formula	space group	case	method	remark	result	experiment
monoclinic VSnSSe3	Pm	nanosheet, 1 layer	BEEF-vdW	-	electronic density of states near the Fermi level (within about 0.2 eV) 0.554 states/eV per atom; degree of spin polarisation around EF 61.96 %; highest spin magnetic moment among all atomic sites 1.064 μB	-
rhombohedral cadmium metastannate	-	-	r²SCAN	-	elastic stiffness constant C44 35.64 GPa; νH 0.352; polycrystalline P-wave velocity 5.567 km/s; polycrystalline shear wave velocity 2.658 km/s; Debye temperature from elastic constants 377.5 K	CdSnO3 (perovskite structure, Pnma): longitudinal speed of sound = 6.33 km/s (polycrystal), transverse speed of sound = 3.38 km/s (polycrystal)
rhombohedral BaCaF2	R-3m	-	GGA-PBEsol	-	G_VRH 17.83 GPa; Young's modulus (Voigt–Reuss–Hill average) 46.71 GPa; elastic stiffness constant C11 65.67 GPa; elastic stiffness constant C12 29.40 GPa; elastic stiffness constant C13 27.20 GPa; elastic stiffness constant C33 70.12 GPa	-
tetragonal Fr4HfTe4	I-42m	-	HSE	-	computed direct gap Eg,dir 2.973 eV; hole effective mass (harmonic mean over directions) 1.507 m0	-
orthorhombic Sr3Al2Ge2(010) slab	Immm	4.8 Å film	GGA-PBEsol	-	electronic density of states near the Fermi level (within about 0.2 eV) 1.002 states/eV per atom	-
SnAs2Te4	C2/m	-	HSE	-	computed E_gap 0.43 eV	-
orthorhombic Zn3SSeTe	Imm2	-	GGA-PBEsol	-	polycrystalline shear wave velocity 2.318 km/s; Debye temperature from elastic constants 271.3 K	-
hexagonal Co3Ni(0001) slab	P63/mmc	7.9 Å film	GGA-PBEsol	-	work function 5.20 eV	-
monoclinic BaCoTaO5	C2/c	-	GGA-PBEsol	-	magnetic moment 0.50 μB/atom	-
cubic Sr2FeNiO6	Fm-3m	neutral nickel vacancy, 40-atom cell	HSEsol	-	total spin magnetic moment of the cell 17.33 μB; highest spin magnetic moment among all atomic sites 3.277 μB	-
Fr2Se	-	(110) film, about 15 Å thick, with Cs for the outermost Fr	HSE12	-	computed direct gap Eg,dir 2.410 eV	-
tetragonal ScZrRuAg	P4mm	neutral zirconium vacancy, 32-atom cell	GGA-PBEsol	-	electronic density of states near the Fermi level (within about 0.4 eV) 0.690 states/eV per atom	-
trigonal Y4ZrSi3	P-31m	hafnium-for-zirconium substitution, 1 in 4	r²SCAN	-	electronic density of states near the Fermi level (within about 0.4 eV) 0.654 states/eV per atom	-
K7NaO4	Imm2	-	GGA-PBEsol	doubtful	hole effective mass (harmonic mean over directions) 4.497 m0	-
tetragonal HfAu5Zn4(110) slab	P4/mmm	4.4 Å film	r²SCAN	-	average nearest-neighbor distance 2.727 Å; film thickness measured between the outermost atomic centers 2.584 Å; shortest interatomic distance 2.704 Å	-
MgFe4Rh5	P4/mmm	(110) surface, 8.4 Å film	r²SCAN	-	electronic density of states near the Fermi level (within about 0.2 eV) 0.436 states/eV per atom; degree of spin polarisation around EF -51.07 %; highest spin magnetic moment among all atomic sites 3.478 μB	-
monoclinic Na2UO3	C2/m	-	GGA-PBEsol	-	unit cell dimension a 5.961 Å; unit-cell parameter b 10.21 Å; c-axis lattice parameter 5.894 Å; crystal density 6.553 g/cm³; average nearest-neighbor distance 2.305 Å; β (conventional cell) 110.2 degrees	-
tetragonal WPd12In3	P4/mmm	neutral palladium vacancy (site 2 of 5), 32-atom cell	MS-B86bl	-	electronic density of states near the Fermi level (within about 0.4 eV) 0.507 states/eV per atom	-
tetragonal Ti3NbRu4(110) slab	P4/mmm	6.5 Å film	PET-MAD-S 1.6 (machine-learned potential)	-	surface energy per unit area 2.68 J m-2	-
orthorhombic Cu2NiO3(010) slab	Pmmn	4.7 Å film	HSE	not the ground state; doubtful	highest spin magnetic moment among all atomic sites 1.518 μB	-
monoclinic K2ThAu2Te4	C2/m	neutral thorium vacancy, 36-atom cell, from the pure elements	HSE	doubtful: it includes the strain energy of another functional's geometry	formation energy E_f 7.19 eV	-
orthorhombic SnSi7Ge8	Pmm2	aluminum-for-silicon substitution (site 4 of 5), 1 in 14	r²SCAN	-	unit cell dimension a 3.975 Å; unit-cell parameter b 7.892 Å; c-axis lattice parameter 11.34 Å; average of the 4 shortest interatomic distances from the doping site 2.469 Å; relative change in volume per atom 0.548 %	-
AuAsTe	Pca21	sheet, 2 layers	rVV10	-	ionization energy 4.84 eV	-
cubic HfTiFeIr(110) slab	F-43m	4.4 Å film	r²SCAN	doubtful: it includes the strain energy of another functional's geometry	surface energy per unit area 2.11 J m-2	-